Arsenic incorporated on the tellurium sublattice (next to 1 Cd and 3 Zn) in trigonal CdZn5S3Te3 (P3m1, trigonal) (1 in every 9 substituted) was studied in MACE-MPA-0 (machine-learned potential), where its energy of substitution equals 0.65 eV.

Within GGA-PBEsol, arsenic incorporated on the selenium sublattice in orthorhombic ordered PbS0.5Se0.5 (Pmmn, orthorhombic) (1 in every 8 substituted) (remark: doubtful: it includes the strain energy of another functional's geometry) is found to have an energy of substitution of 1.41 eV.

Within rSCAN, Al substituting for Si in 2H-SiC (P63mc) (under -0.75% of biaxial strain in the (0001) plane, 1 in 18) (remark: doubtful: it includes the strain energy of another functional's geometry) is found to have an energy of substitution of 1.64 eV.

Germanium incorporated on the aluminum sublattice in tetragonal MgZnAl4O8 (I-4m2, tetragonal) (1 in every 8 substituted) was studied in GGA-PBEsol, where its energy of substitution equals 5.70 eV.